{"formula": "diamond cubic elemental silicon", "case": "(Sb_{Si}–Pt_{Si}) defect complex, q = 0, S = 1/2, approximate Cs symmetry", "xc": "DD-PBE0 on HSE06 geometries", "net spin on all the Pt atoms [electrons]": 0.22, "net spin on all the Sb atoms [electrons]": 0.02, "net spin on all the Si atoms [electrons]": 0.77}